| crystal | space group | system | functional | remark | result |
|---|---|---|---|---|---|
| Sn2Si6C7Ge | R3m | - | SCAN+rVV10 | - | DOS near EF (about ±0.4 eV) 0.089 states/eV per atom |
| tetragonal NbMo8 | I4/mmm | - | r2SCAN+D3(BJ) | - | volume per atom 15.7 A^3/atom |
| tetragonal ZrNiGe | P4/nmm | - | vdW-DF3-opt2 | - | DOS near EF (about ±0.2 eV) 0.525 states/eV per atom |
| hexagonal Zr3O | P6_322 | (11-20)-oriented surface, 11.2 Å film | DFT-HSE06 | - | calculated band-gap energy 0.00 eV |
| trigonal Mg2YAs2 | P-3m1 | - | DFT-PBEsol | - | lowest zone-center optical phonon frequency (negative if imaginary) 126.8 cm⁻¹ |
| Sr2ZrSnO6 | P21/c | - | rigid-ion Morse (force field) | - | modulus of rigidity (Hill average) 85.33 GPa; VRH Young's modulus 215.7 GPa; Poisson's ratio (Voigt–Reuss–Hill average) 0.264; polycrystalline P-wave velocity 6.755 km s⁻¹; vt (polycrystal) 3.825 km s⁻¹; θD from the mean sound velocity 529.2 K |
| monoclinic Ca6La3Al2GaN3 | C2/m | - | SG4 | - | DOS near EF (about ±0.4 eV) 0.809 states/eV per atom |
| triclinic ordered Mo0.5W0.5PO4F | P-1 | - | WC | doubtful: it includes the strain energy of another functional's geometry | E_mix (ref. WPO4F and MoPO4F, both C2/c) -22.12 meV/atom |
| BeH2O2 | P212121 | - | DFT (LDA) | - | calculated maximum gap around the Fermi energy 5.341 eV; calculated HOMO-LUMO gap 5.341 eV |
| tetragonal Np2Pd2In | P4/mbm | (100)-oriented surface, 3.8 Å film | DFT-HSE06 | not the ground state | work function φ 3.12 eV |
| monoclinic ordered Hf0.75Ti0.25Se1.5Te0.5 | P2/m | neutral Ti-on-Te antisite defect (TiTe), 24-atom cell, from the pure elements | HSE06+D3(BJ) | doubtful: it includes the strain energy of another functional's geometry | defect formation energy 3.68 eV |
| monoclinic BaAu3Si | C2/m | neutral Ba-on-Au antisite defect (BaAu) (8-fold site), 30-atom cell, from the pure elements | DFT-PBEsol | - | defect formation energy 0.99 eV |
| Sn3Ge5SeTe7 | P1 | P substituting for Te (site 2 of 7), 1 in 14 | DFT-HSE06 | - | calculated maximum gap around the Fermi energy 0.284 eV; calculated HOMO-LUMO gap 0.000 eV |
| monoclinic ordered Hf0.5Zr0.5S0.5Se1.5 | Cm | - | HSE06+D3 | - | a 14.10 Å; cell length b 3.728 Å; unit-cell edge length c 6.450 Å; mass per unit volume 5.931 g/cm3; average distance from each atom to its closest neighbor 2.599 Å; angle β between the conventional lattice vectors a and c 117.1 degrees |
| tetragonal AgInGa2 | P4/mmm | substitutional Au on the Ag site (AuAg), 1 in 8 | DFT-PBEsol | - | DOS near EF (about ±0.4 eV) 0.355 states/eV per atom |
| orthorhombic Mg3RhGa2 | Immm | - | HISS | - | calculated band-gap energy 0.00 eV |